Calculated properties

Q: What does SOGGA give for Zr_Sr (14-fold site) in Sr₅As₃ (No. 193) (1 in 30)?
A: The electronic density of states near the Fermi level (within about 0.4 eV) is 0.388 states/eV per atom.

Task: estimate the r2SCAN meta-GGA result for the (112̄0) face of TiGe₂ (No. 180) (10.6 Å film).
Answer: mean nearest-neighbour (NN) spacing 2.608 Å, height difference between the highest and lowest nuclei in the film 9.607 Å and minimum distance between any two atoms 2.563 Å

Task: estimate the HSE06 hybrid DFT result for a slab cut parallel to the (110) plane of Ru₂WSi (about 8 Å thick (on the ordered crystal's own axes), with Co for the outermost Ru).
Answer: WF 4.5 eV

Task: estimate the DFT-LDA result for Cu_S⁰ in ordered CsCuS₀.₅Se₀.₅ (No. 38) (36-atom cell, from the pure elements) (remark: doubtful: it includes the strain energy of another functional's geometry).
Answer: defect formation enthalpy ΔHf 4.9 eV